DFT results

* V_O defect in the interface region of a-ZrO₂ on a-Al₂O₃, at a depth of 0.1 Å in amorphous Al₂O₃ from interface 1, with 2 Al and 1 Zr nearest neighbors: HSE06 (remark: one site in one model; one charge is only metastable; the glass itself may hold the carrier; this method missed its lab check) vertical level above valence band of amorphous ZrO2 (charge -2 to -1) 4.38 eV, relaxation energy after the vertical transition (charge -2 to -1) 0.82 eV, mass-weighted displacement ΔQ between the charge states (-1/-2) 2.7 amu^½ Å